Computed values

We ran PBEsol on PdCdMg4As4 (No. 6) and found that its mean distance from the Pd site to its 7 nearest neighbours is 2.662 Å.
We ran PBEsol on Pd3FeB4 (No. 6) and found that its mean distance from the Pd site to its 7 nearest neighbours is 2.345 Å.